DFT results

BEEF-vdW gives a neutral Ir(Mn) center in MnIr3 (#139) (32-site supercell) an electronic density of states near the Fermi level (within about 0.4 eV) of 0.947 states/eV per atom, an electron spin polarization in an energy window around E_F of 3.23 %, a cell spin magnetic moment of 2.399 Bohr magnetons and a largest local spin magnetic moment μ_spin of 2.885 Bohr magnetons.
DFT-LDA gives Ta substituting for Mo in MoAgCl6 (R-3) (1 in 4) (remark: doubtful: it includes the strain energy of another functional's geometry) a ΔE_sub of -2.8 eV.